* Ba5Ga5Si (space group P-6m2): PET-OMAD-S (machine-learned potential) bulk elastic modulus 31 GPa